According to HSE06 on r²SCAN geometries, an O atom (bonded to 2 In and 1 Zn; 3.03 Å from the defect) at an O vacancy holding one H (charge +1; as H on metal; the missing O was bonded to 1 In, 1 Ga and 1 Zn; nearest metals In at 1.9 Å, Ga at 2.3 Å, Zn at 2.4 Å, In at 2.8 Å and In at 3.4 Å) in non-crystalline InGaZnO4 (remark: such values missed their lab check; a learned potential made the glass) has an oxygen-17 quadrupolar coupling C_Q of 5.42 MHz.
At the HSE06 on r²SCAN geometries level, an O atom (bonded to 1 In, 1 Ga and 1 Zn; 3.58 Å from the defect) at interstitial H (charge +1; as a hydroxyl; nearest metals Zn at 2.4 Å, Zn at 2.5 Å, In at 2.6 Å, Zn at 2.7 Å and Zn at 3.0 Å) in amorphous In-Ga-Zn oxide (In:Ga:Zn = 1:3:2) (remark: such values missed their lab check; a learned potential made the glass) shows an oxygen-17 quadrupolar coupling C_Q of 4.37 MHz.
At the LAK on r²SCAN geometries level, an O atom (bonded to 1 In and 3 Zn; to 2 In and 2 Zn without the defect; 3.49 Å from the defect) at interstitial H (charge +1; as a hydroxyl; nearest metals Zn at 2.3 Å, In at 2.5 Å, Zn at 2.7 Å, Zn at 2.7 Å and Zn at 2.8 Å) in amorphous In-Zn oxide (In:Zn = 1:3) (remark: such values missed their lab check; a learned potential made the glass; includes a lasting rearrangement of the glass) shows an oxygen-17 quadrupolar coupling C_Q of 3.28 MHz.
According to HSE06 on r²SCAN geometries, an O atom (bonded to 3 In; 2.97 Å from the defect) at an O vacancy (charge 0; the missing O was bonded to 2 In and 2 Zn; nearest metals Zn at 1.7 Å, Zn at 1.8 Å, In at 2.4 Å, In at 2.7 Å and Zn at 2.7 Å) in amorphous indium gallium zinc oxide with an atomic ratio of In:Ga:Zn = 5:1:3 (remark: such values missed their lab check; a learned potential made the glass) has an oxygen-17 quadrupolar coupling C_Q of 5.65 MHz.
At the r²SCAN with semicore states level, an O atom (bonded to 3 In and 1 Zn at 2.03 to 2.38 Å) in amorphous In-Ga-Zn oxide (In:Ga:Zn = 2:1:1) (defect-free, quenched sample 2) (remark: such values missed their lab check; a learned potential made the glass) shows an oxygen-17 quadrupolar coupling C_Q of 1.93 MHz.
At the HSE06 on r²SCAN geometries level, an O atom (bonded to 3 In at 2.05 to 2.18 Å) in amorphous indium gallium zinc oxide with an atomic ratio of In:Ga:Zn = 3:1:2 (pristine, quenched model 3) (remark: such values missed their lab check; a learned potential made the glass) shows an oxygen-17 quadrupolar coupling C_Q of -1.92 MHz.
According to LAK on r²SCAN geometries, an O atom (bonded to 4 In; 3.74 Å from the defect) at interstitial H (charge -1; as a hydroxyl; nearest metals In at 2.3 Å, In at 2.6 Å, In at 2.7 Å, In at 2.8 Å and In at 3.0 Å) in amorphous In2O3 (remark: such values missed their lab check; a learned potential made the glass; it may ionize in a larger cell; metals trap two of the electrons, and in HSE06 such forms are almost never as stable as charge +1; includes a lasting rearrangement of the glass) has an oxygen-17 quadrupolar coupling C_Q of 1.82 MHz.
According to HSE06 on r²SCAN geometries, an O atom (bonded to 1 In, 1 Ga and 2 Zn at 1.92 to 2.10 Å) in amorphous indium gallium zinc oxide with an atomic ratio of In:Ga:Zn = 4:2:3 (pristine, quenched model 5) (remark: such values missed their lab check; a learned potential made the glass; the sign means little, as η is near 1) has an oxygen-17 quadrupolar coupling C_Q of -1.53 MHz.
At the HSE06 on r²SCAN geometries level, an O atom (bonded to 3 In; 2.53 Å from the defect) at an O vacancy holding two H (charge +2; as one H on metal and a hydroxyl; the missing O was bonded to 3 In; nearest metals In at 1.8 Å, In at 2.3 Å, In at 2.3 Å, In at 3.2 Å and In at 3.6 Å) in amorphous indium gallium zinc oxide with an atomic ratio of In:Ga:Zn = 10:1:1 (remark: such values missed their lab check; a learned potential made the glass) shows an oxygen-17 quadrupolar coupling C_Q of 3.50 MHz.
According to HSE06 on r²SCAN geometries, an O atom (bonded to 3 In and 1 Zn; 3.88 Å from the defect) at interstitial H (charge -1; as H on metal; nearest metals Zn at 1.5 Å, In at 2.2 Å, Zn at 2.5 Å, In at 2.6 Å and Zn at 2.8 Å) in In-Zn-O in the amorphous phase (In:Zn at. ratio 1:2) (remark: such values missed their lab check; a learned potential made the glass; usually not the lowest form at this charge; includes a lasting rearrangement of the glass) has an oxygen-17 quadrupolar coupling C_Q of 3.67 MHz.
According to DFT (r2SCAN), an O atom (bonded to 3 Ga; 2.45 Å from the defect) at an O vacancy (charge 0; the missing O was bonded to 4 Ga; nearest metals Ga at 1.5 Å, Ga at 1.8 Å, Ga at 2.3 Å, Ga at 2.3 Å and Ga at 3.4 Å) in amorphous Ga2O3 (remark: such values missed their lab check; a learned potential made the glass) has an oxygen-17 quadrupolar coupling C_Q of 4.36 MHz and a quadrupolar asymmetry parameter η_Q of 0.58.
At the DFT (r2SCAN) level, an O atom (bonded to 1 In and 2 Ga at 1.83 to 2.32 Å) in amorphous indium gallium zinc oxide with an atomic ratio of In:Ga:Zn = 2:2:1 (pristine, quenched model 1) (remark: such values missed their lab check; a learned potential made the glass) shows an oxygen-17 quadrupolar coupling C_Q of 5.00 MHz and a quadrupolar asymmetry parameter η_Q of 0.45.